Computed values

amorphous InGaZnO4, Ga atom (bonded to 4 O; 2.48 Å from the defect) at interstitial H (charge -1; as H on metal; nearest metals Zn at 1.6 Å, Zn at 1.7 Å, Ga at 2.5 Å, Ga at 2.8 Å and In at 3.5 Å) by DFT (r2SCAN) (remark: such values missed their lab check; a learned potential made the glass; usually not the lowest form at this charge; includes a lasting rearrangement of the glass) -> ⁷¹Ga quadrupole coupling constant (C_Q) 16.4 MHz, asymmetry parameter of the nuclear quadrupole interaction 0.78